Calculated properties

Compound & Case & Method & Remark & Energy of reactive adsorption from the gas phase, negative for exothermic adsorption [eV] \\
\hline
MoOCl4 adsorbed on amorphous SiO2 with 4.1 F per nm² & coverage 0.69 per nm², reacted: split into MoOCl3 (on O) and Cl (on Si), 1 Mo-Cl bond opened & HSE06-D3//r²SCAN+rVV10 & not checked against measurements; one small patch, and a learned potential made the glass; the surface is metastable, as it has a lower form; other products may be lower & -1.11 \\
benzaldehyde adsorbed on Si(100)-(2×1), with one OH and one H on each dimer, and every OH on the same side of the row & coverage 0.85 per nm², reacted: its O on 1 Si, 1 of its C on 1 Si, inserted into a surface bond, and in the surface 1 Si-Si bond opened & HSE06-D3//r²SCAN+rVV10 & not checked against measurements; other products may be lower & -1.79 \\